When AgBSeS (space group Cc) is calculated with vdW-DF3-opt1, the conduction-band effective mass is 0.58 m_e. When ordered Ba₀.₇₅Sr₀.₂₅O (space group Pm-3m) (+4.5% shear, axes [110] and [001]) is calculated with DFT (PBEsol), the strain energy per atom is 4.745 meV atom⁻¹ and the shear stress component is 1.703 GPa. When Ag₃Tl₂BiO₆ (space group C2/m) (biaxial ε_∥ = +0.8%, (100) plane) is calculated with PET-OMAD-S (machine-learned potential), the mean atomic volume is 16.8 Å3/atom. We ran r²SCAN+D3(BJ)-ATM on Sr₄SbCl₅ (space group Immm) (remark: without LO-TO splitting) and found that its highest Γ-point phonon frequency is 205 1/cm.